Simulation summary

Calculations on K3Ca2F7 in I4/mmm with r²SCAN (remark: doubtful) yield a hole conductivity effective mass (directional harmonic mean) of 6.459 mₑ.
Calculations on C5FeO5 in C2/c (+2.4% biaxial strain in the (100) plane, other dimensions held) with rVV10 (remark: doubtful) yield a hole conductivity effective mass (directional harmonic mean) of 6.486 mₑ.
Calculations on KNaTl2Cl8 in I-4 (-2% uniaxial strain along [100]) with PBEsol+D3(BJ) (remark: doubtful) yield a hole conductivity effective mass (directional harmonic mean) of 2.111 mₑ.
Calculations on FrK2AgAu2Bi2 in C2/m with TASK yield a hole conductivity effective mass (directional harmonic mean) of 0.439 mₑ and a median energy of optical excitations of 3.624 eV.
With HSE, we obtain for KLiCrO4 in I-4 (+2% biaxial strain in the (001) plane) (remark: doubtful) a hole conductivity effective mass (directional harmonic mean) of 6.293 mₑ.
With WC, we obtain for Ca3PbSe4 in I4/mmm a hole conductivity effective mass (directional harmonic mean) of 0.184 mₑ.
Calculations on YVO4 in I4_1/amd (under biaxial strain of -2% in the (100) plane) with GGA-PBEsol yield a hole conductivity effective mass (directional harmonic mean) of 4.071 mₑ and a mean in-plane stress (negative in compression) of -7.360 GPa.
Calculations on AgHF2 in P6_3/mmc (under biaxial strain of +1.6% in the (0001) plane) with HISS (remark: doubtful) yield a hole conductivity effective mass (directional harmonic mean) of 4.685 mₑ.
With LDA, we obtain for SrHfSn2O6 in F-43m (remark: doubtful) a hole conductivity effective mass (directional harmonic mean) of 0.973 mₑ.
With MS-PBEl, we obtain for Cd2Al2Te4Se in P-3m1 a hole conductivity effective mass (directional harmonic mean) of 0.547 mₑ.
Calculations on BaSrNb4O12 in P2/m (-2.4% biaxial strain in the (100) plane) with r²SCAN (remark: doubtful) yield a hole conductivity effective mass (directional harmonic mean) of 1.844 mₑ.
With LDA, we obtain for Cd3STe2 in Imm2 (-3% biaxial strain in the (001) plane, other dimensions held) a hole conductivity effective mass (directional harmonic mean) of 0.150 mₑ, an E(ε) − E(0) of 20.53 meV atom⁻¹ and a mean in-plane stress (negative in compression) of -3.860 GPa.
With AK13, we obtain for Mg2PbZnTe4 in Pm (remark: doubtful) a hole conductivity effective mass (directional harmonic mean) of 0.532 mₑ.
Calculations on Na2CdSnSe4 in I-4 with LDA yield a hole conductivity effective mass (directional harmonic mean) of 0.449 mₑ.
Calculations on Ba2HfOS3 in Immm with r²SCAN yield a hole conductivity effective mass (directional harmonic mean) of 0.663 mₑ.
Calculations on BaAl2Ti2O8 in P-3 with r²SCAN yield a hole conductivity effective mass (directional harmonic mean) of 3.819 mₑ, a GH of 29.05 GPa, a Young's modulus (Voigt–Reuss–Hill average) of 77.51 GPa, an elastic constant C11 of 133.6 GPa and an elastic constant C12 of 64.84 GPa.